Simulation summary

Calculations on rhombohedral NaZn2ScO4 (R-3m, #166) (carriers: electrons) with a calculation of masses (PBEsol's bands fitted to HSE06's, without spin-orbit coupling) yield a HSE06 conduction-band effective mass in the light-mass direction of 0.32 mₑ, a m*_DOS,e (HSE06) of 0.36 mₑ, an assured m*_DOS,e (HSE06) of 0.36 mₑ and a min[E_CB2(k) − E_CB1(k)] for k near the CBM (HSE06) of 1.36 eV.
With DFT-HSE06, we obtain for inverse spinel Zn2SnO4 (P4_122, #91) (carriers: electrons) a HSE06 conduction-band effective mass in the light-mass direction of 0.26 mₑ, a HSE06 conduction-band effective mass in the heavy-mass direction of 0.27 mₑ, a m*_DOS,e (HSE06) of 0.26 mₑ, an assured m*_DOS,e (HSE06) of 0.26 mₑ, a HSE06 conduction-band complexity factor of 1.0 and an assured n-type complexity factor calculated with the HSE06 hybrid functional of 1.0.
With a calculation of masses (PBEsol's bands fitted to HSE06's, with spin-orbit coupling), we obtain for tetragonal Ag2InAlTe4 (I-4, #82) (carriers: electrons) a HSE06 conduction-band effective mass in the light-mass direction of 0.13 mₑ, a HSE06 conduction-band effective mass in the heavy-mass direction of 0.13 mₑ, a m*_DOS,e (HSE06) of 0.12 mₑ, an assured m*_DOS,e (HSE06) of 0.12 mₑ, a HSE06 conduction-band complexity factor of 0.9 and an assured n-type complexity factor calculated with the HSE06 hybrid functional of 0.9.
Calculations on cubic RhSbSe (P2_13, #198) (carriers: electrons) with a calculation of masses (PBEsol's bands fitted to HSE06's, with spin-orbit coupling) yield a HSE06 conduction-band effective mass in the light-mass direction of 1.62 mₑ, a HSE06 conduction-band effective mass in the heavy-mass direction of 1.62 mₑ, a m*_DOS,e (HSE06) of 2.96 mₑ, an assured m*_DOS,e (HSE06) of 2.96 mₑ, a HSE06 conduction-band complexity factor of 2.5 and an assured n-type complexity factor calculated with the HSE06 hybrid functional of 2.4.
With a calculation of masses (PBEsol's bands fitted to HSE06's, without spin-orbit coupling), we obtain for SrAl2Te4 (I422) (carriers: electrons) a HSE06 conduction-band effective mass in the light-mass direction of 0.26 mₑ, a HSE06 conduction-band effective mass in the heavy-mass direction of 0.31 mₑ, a m*_DOS,e (HSE06) of 0.29 mₑ, an assured m*_DOS,e (HSE06) of 0.29 mₑ, a HSE06 conduction-band complexity factor of 1.0 and an assured n-type complexity factor calculated with the HSE06 hybrid functional of 1.0.
With a calculation of masses (PBEsol's bands fitted to HSE06's, with spin-orbit coupling only for holes), we obtain for orthorhombic NaCaIBr2 (Cmcm, #63) (carriers: both) a HSE06 conduction-band effective mass in the light-mass direction of 0.28 mₑ, a HSE06 conduction-band effective mass in the heavy-mass direction of 0.36 mₑ, a m*_DOS,e (HSE06) of 0.33 mₑ, an assured m*_DOS,e (HSE06) of 0.33 mₑ, a HSE06 conduction-band complexity factor of 1.0 and an assured n-type complexity factor calculated with the HSE06 hybrid functional of 1.0.
Calculations on hexagonal CsCaI3 (P6_3/mmc, #194) (carriers: both) with a calculation of masses (PBEsol's bands fitted to HSE06's, with spin-orbit coupling) yield a HSE06 conduction-band effective mass in the light-mass direction of 0.44 mₑ, a HSE06 conduction-band effective mass in the heavy-mass direction of 0.97 mₑ, a m*_DOS,e (HSE06) of 0.70 mₑ, an assured m*_DOS,e (HSE06) of 0.70 mₑ, a HSE06 conduction-band complexity factor of 1.0 and an assured n-type complexity factor calculated with the HSE06 hybrid functional of 1.0.
With a calculation of masses (PBEsol's bands fitted to HSE06's, without spin-orbit coupling), we obtain for trigonal BaAg2Se2 (P-3m1, #164) (carriers: electrons) a HSE06 conduction-band effective mass in the light-mass direction of 0.16 mₑ, a HSE06 conduction-band effective mass in the heavy-mass direction of 0.19 mₑ, a m*_DOS,e (HSE06) of 0.16 mₑ, an assured m*_DOS,e (HSE06) of 0.16 mₑ, a HSE06 conduction-band complexity factor of 0.9 and an assured n-type complexity factor calculated with the HSE06 hybrid functional of 0.9.